Simulation summary

βII-ZnLi2SiO4 by r2SCAN → average Bader volume of Li 2.9 Å3, average Bader volume of Zn 10.5 Å3, average Bader volume of Si 2.8 Å3, average Bader volume of O 15.3 Å3
MnAl6 (Cmcm) by r2SCAN → average Bader volume of Mn 28.4 Å3, average Bader volume of Al 13.0 Å3
nickel sulfide (NiS2) (R-3m) by r2SCAN+rVV10 → average Bader volume of Ni 8.9 Å3, average Bader volume of S 20.7 Å3
lanthanum platinum zinc germanide (La2PtZn4Ge3) (P-4m2) by r2SCAN → average Bader volume of La 22.2 Å3, average Bader volume of Pt 24.0 Å3, average Bader volume of Zn 14.9 Å3, average Bader volume of Ge 22.0 Å3
K3Sc2InTe6 (C2/m) by r2SCAN+rVV10 → average Bader volume of K 22.3 Å3, average Bader volume of Sc 12.1 Å3, average Bader volume of In 19.5 Å3, average Bader volume of Te 46.7 Å3
NaPbBi intermetallic (Cmc21) by r2SCAN+rVV10 → average Bader volume of Na 11.1 Å3, average Bader volume of Pb 38.2 Å3, average Bader volume of Bi 45.6 Å3
Sr4ZnGa3 intermetallic (Imm2) by r2SCAN → average Bader volume of Sr 23.7 Å3, average Bader volume of Zn 36.8 Å3, average Bader volume of Ga 39.1 Å3
CaMg4Ga2 intermetallic (P42/mnm) by r2SCAN → average Bader volume of Ca 16.4 Å3, average Bader volume of Mg 10.4 Å3, average Bader volume of Ga 49.9 Å3